* Zr3Ga3Al (No. 12): r2SCAN meta-GGA lattice constant a 10.32 Å, lattice parameter b 3.972 Å, c-axis length 13.41 Å, ρ 6.513 g/cm³, mean NN distance 2.639 Å, angle between the a and c axes of the conventional cell 108.9 deg
* (100) Pt4Cu3 surface (No. 139), thickness t = 5.4 Å: GGA-PBEsol specific surface energy 1.96 J/m2
* ordered Ba0.5Sr0.5CuSF (No. 99), neutral vacancy on the S sublattice (V_S) (site 2 of 2), 32 atoms per supercell: HSE06 hybrid DFT calculated largest Eg near the Fermi energy 2.437 eV, calculated energy separation between the highest filled and lowest empty states 2.437 eV
* Zr4NiS8 (No. 12), neutral vacancy on the S sublattice (V_S) (site 3 of 3), vs. pure elements, 26 atoms/cell: r²SCAN+rVV10 E_f 4.01 eV
* Na4Lu4Se5S3 (Cm): N12 (remark: doubtful: it includes the strain energy of another functional's geometry) energy of mixing ΔE_mix (reference states: NaLuSe2 and NaLuS2, both in space group R-3m) 10.48 meV per atom
* Nb2Sn4S6Se5Cl (No. 156), distant pair: HSE06+D3(BJ) (remark: doubtful: it includes the strain energy of another functional's geometry) defect–defect interaction energy (negative if attractive) -0.030 eV
* Ta2WB2 (P4/mbm), (100) surface, 18.2 Å film: AM05 (remark: doubtful: it includes the strain energy of another functional's geometry) specific surface energy 4.21 J/m2
* KMnCl3 (No. 2), neutral vacancy on the Cl sublattice (V_Cl) (site 1 of 3), 30 atoms per supercell: DFT-LDA (remark: doubtful: the moment doesn't fit the electron count, so bands are partly filled on this k-mesh) total spin magnetic moment of the cell 0.680 μ_B, maximum local spin moment 4.471 μ_B
* In2CrAlO6 (No. 146): SevenNet-l3i5 (machine-learned potential) incompressibility 170 GPa
* Sc3RhGaAl2Sn2 (No. 38): GGA-PBEsol θD^el 393.1 K
* RhPtNi2Ge2 (No. 99): TM average DOS within approximately ±0.4 eV of the Fermi level 0.498 states/eV per atom
* V2MoGe2 (No. 127): HSE06 hybrid DFT formation energy per atom -0.20 eV/atom
* ordered W0.5Mo0.5S0.5Se1.5, substitutional In impurity at the W site (In_W) in a sheet, site fraction 1/6: HSE06+SOC (remark: doubtful) calculated largest Eg near the Fermi energy 0.871 eV, calculated energy separation between the highest filled and lowest empty states 0.871 eV, total spin magnetic moment of the cell 0.992 μ_B
* InSbS3 (C2/m), sheet, 1 layer: r²SCAN+D3(BJ)-ATM electron affinity 4.51 eV
* rock salt CrN, substitutional Li impurity at the Cr site (Li_Cr), site fraction 1/16: PBEsol+DMFT (remark: not the ground state) highest long-lived on-site d-electron moment in the paramagnetic (PM) phase 2.632 μ_B, largest instantaneous d-shell magnetic moment 2.905 μ_B
* (100) K2PdS2 surface (No. 71), thickness t = 9.0 Å: r²SCAN+D3(BJ) workfunction 2.69 eV
* (101) V5W4Cr surface (No. 123), thickness t = 11.8 Å: r²SCAN+rVV10 specific surface energy 3.83 J/m2
* Co4SnSb12 (Im-3), neutral Co vacancy, 34-atom cell: PBEsol+DMFT highest long-lived on-site d-electron moment in the paramagnetic (PM) phase 0.118 μ_B, largest instantaneous d-shell magnetic moment 1.337 μ_B
* Mg5Ag6Al (No. 12), neutral vacancy on the Mg sublattice (V_Mg) (site 1 of 3), 24 atoms per supercell: r2SCAN meta-GGA (remark: doubtful: the result may have an error that comes from the set-up or the analysis) avg. 1NN radial relaxation around the defect (+ outward, − inward) -0.086 Å
* Sr2Au3CuGa4 (C222), neutral Cu interstitial, 30-atom cell: GGA-PBEsol average DOS within approximately ±0.4 eV of the Fermi level 0.407 states/eV per atom
* (010) In2SnTeO8 surface (No. 65), thickness t = 10.5 Å: GGA-PBEsol calculated VBM–CBM gap 0.95 eV
* Co2Ge3O8 (C2/m), Al substituting for Ge (site 2 of 2), 1 in 6: GGA-PBEsol calculated energy separation between the highest filled and lowest empty states 0.000 eV
* Ta2MoS5Se (Cm): rVV10 (remark: without LO-TO splitting) highest phonon wavenumber at q = 0 (without LO–TO splitting) 374 1/cm
* (11-20) AlBN2 surface (No. 160), thickness t = 5.7 Å: r2SCAN meta-GGA ionization energy 5.50 eV
* BaCa5As6 (No. 38): PET-OMat-S (machine-learned potential) incompressibility 41 GPa
* Na4InRh3Se8 (R-3m): HSE06 hybrid DFT harmonic mean of the directional hole effective masses 0.710 m_e, energy of mixing ΔE_mix (reference states: NaRhSe2 and NaInSe2, both in space group R-3m) 17.06 meV per atom
* Mg2ZnS3 (No. 9): HSE06 hybrid DFT calculated largest Eg near the Fermi energy 4.068 eV, calculated energy separation between the highest filled and lowest empty states 4.068 eV
* (001) SrMgGe surface (No. 62), thickness t = 16.9 Å: r²SCAN+D3(BJ) ionization energy 2.22 eV
* (010) MnZnF4 surface (No. 14), thickness t = 9.6 Å: r2SCAN meta-GGA (remark: not the ground state) net magnetic moment μ 0.83 μ_B/atom
* CrPt5 (P4/mmm), (110) surface, 3.8 Å film: DFT-LDA (remark: doubtful: the cells may differ in a second way, such as a distortion that only some of them made, so their differences needn't come from the stated change) net magnetic moment μ 0.11 μ_B/atom
* CdHg3Zn2Te6 (No. 6), neutral vacancy on the Hg sublattice (V_Hg) (site 2 of 3), vs. pure elements, 24 atoms/cell: SCAN (remark: doubtful: it includes the strain energy of another functional's geometry) E_f 1.57 eV
* (100) AgCd2AlO4 surface (No. 121), thickness t = 5.1 Å: HSE06 hybrid DFT electron affinity 4.96 eV